First-principles data

According to r2SCAN, an O dangling bond (backed by one Si) with added H near the interface of SiO2 on Si(001) (model 4) (3.1 Å into the amorphous SiO2 from interface 2) (remark: one site in one model; this method missed its lab check) has an O-H bond length, charge state 0 of 0.961 Å, an oxygen–hydrogen harmonic stretching wavenumber, charge state 0 of 3833 cm⁻¹, an anharmonic O-H stretch wavenumber, charge state 0 of 3664 cm⁻¹, a harmonic ω(O-D) at charge state 0 of 2791 cm⁻¹ and an anharmonic fundamental O–²H stretch wavenumber, charge state 0 of 2700 cm⁻¹. According to r2SCAN, O vacancy with 2 added H atoms near the amorphous Al2O3/amorphous InGaZnO4 interface (in the amorphous InGaZnO4, 0.7 Å away from interface 2) (remark: one site in one model; the passivant doesn't stay bonded at the defect; its depth differs with its charge; this method missed its lab check) has an O-H bond length, charge state +4 of 0.973 Å, an oxygen–hydrogen harmonic stretching wavenumber, charge state +4 of 3556 cm⁻¹, an anharmonic O-H stretch wavenumber, charge state +4 of 3318 cm⁻¹, a harmonic ω(O-D) at charge state +4 of 2589 cm⁻¹ and an anharmonic fundamental O–²H stretch wavenumber, charge state +4 of 2463 cm⁻¹. At the r2SCAN level, an O vacancy with added 2 H near the interface of amorphous Al2O3 on amorphous InGa3Zn2O8 (1.1 Å into the amorphous InGa3Zn2O8 from interface 1) (remark: one site in one model; the passivant doesn't stay bonded at the defect; this method missed its lab check) shows an O-H bond length, charge state +4 of 0.992 Å, an oxygen–hydrogen harmonic stretching wavenumber, charge state +4 of 3122 cm⁻¹, an anharmonic O-H stretch wavenumber, charge state +4 of 2752 cm⁻¹, a harmonic ω(O-D) at charge state +4 of 2273 cm⁻¹ and an anharmonic fundamental O–²H stretch wavenumber, charge state +4 of 2080 cm⁻¹. At the r2SCAN level, defect complex of Mg_Zn and H near the interface of amorphous Al2O3 on amorphous InGaZn4O7 (in the amorphous InGaZn4O7, 2.4 Å away from interface 1) (remark: one site in one model; this method missed its lab check) shows an O-H bond length, charge state +1 of 0.967 Å, an oxygen–hydrogen harmonic stretching wavenumber, charge state +1 of 3727 cm⁻¹, an anharmonic O-H stretch wavenumber, charge state +1 of 3548 cm⁻¹, a harmonic ω(O-D) at charge state +1 of 2713 cm⁻¹ and an anharmonic fundamental O–²H stretch wavenumber, charge state +1 of 2618 cm⁻¹. According to r2SCAN, defect complex of an oxygen vacancy and an added hydrogen atom near the a-HfO2/a-InGaZnO4 heterointerface (in the amorphous HfO2, 0.0 Å away from interface 1) (remark: one site in one model; the passivant doesn't stay bonded at the defect; its depth differs with its charge; this method missed its lab check) has an O-H bond length, charge state +3 of 0.997 Å, an oxygen–hydrogen harmonic stretching wavenumber, charge state +3 of 3081 cm⁻¹, an anharmonic O-H stretch wavenumber, charge state +3 of 2676 cm⁻¹, a harmonic ω(O-D) at charge state +3 of 2243 cm⁻¹ and an anharmonic fundamental O–²H stretch wavenumber, charge state +3 of 2035 cm⁻¹. According to ωB97X-D3(BJ), gaseous H2O2⁺ (doublet, cation of: hydrogen peroxide) has a length of the O–H bond of 0.996 Å and a distance between the O atoms of 1.295 Å. At the r2SCAN level, defect complex of Al_In and H near the interface of amorphous HfO2 on amorphous In2O3 (in the amorphous In2O3, 3.0 Å away from interface 1) (remark: one site in one model; this method missed its lab check) shows an O-H bond length, charge state +3 of 0.983 Å, an oxygen–hydrogen harmonic stretching wavenumber, charge state +3 of 3399 cm⁻¹, an anharmonic O-H stretch wavenumber, charge state +3 of 3135 cm⁻¹, a harmonic ω(O-D) at charge state +3 of 2474 cm⁻¹ and an anharmonic fundamental O–²H stretch wavenumber, charge state +3 of 2335 cm⁻¹. According to r2SCAN, defect complex of Sn_In and H near the interface of amorphous HfO2 on amorphous In3GaZn2O8 (in the amorphous In3GaZn2O8, 1.5 Å away from interface 1) (remark: one site in one model; this method missed its lab check) has an O-H bond length, charge state +2 of 0.984 Å, an oxygen–hydrogen harmonic stretching wavenumber, charge state +2 of 3335 cm⁻¹, an anharmonic O-H stretch wavenumber, charge state +2 of 3036 cm⁻¹, a harmonic ω(O-D) at charge state +2 of 2428 cm⁻¹ and an anharmonic fundamental O–²H stretch wavenumber, charge state +2 of 2271 cm⁻¹.